{"formula": "Mo4S2SeTe5", "sg": "P3m1, No. 156", "xc": "rev-vdW-DF2", "remark": "doubtful", "elastic modulus C44 [GPa]": 13.78, "νH": 0.236}
{"formula": "In2PSb", "sg": "R3m, No. 160", "case": "pressure: 3 GPa", "xc": "PBEsol", "(V − V0)/V0 [%]": -4.938}
{"formula": "Bi2SbScTe6", "sg": "R3m, No. 160", "case": "(0001) biaxial strain, ε = +2.4%", "xc": "PET-MAD-S 1.6+D3(BJ) (machine-learned potential)", "elastic strain energy [meV/atom]": 7.262, "direction-averaged in-plane stress σip (positive for tension) [GPa]": 1.430}
{"formula": "MoSTe3W", "sg": "Pmc21, No. 26", "case": "(001) biaxial strain, ε = +1%", "xc": "rev-vdW-DF2", "longest Te bond length in the first coordination shell [Å]": 2.749, "lattice strain Δd/d0 of the (001) planes [%]": -0.526}